PBEsol+D3(BJ) predicts that ordered MgZnSi0.5Ge0.5O4 (space group Imm2) (remark: doubtful: it includes the strain energy of another functional's geometry) has an energy of mixing from MgZnSiO4 and MgZnGeO4 in the Imma structure of 4.299 meV/atom.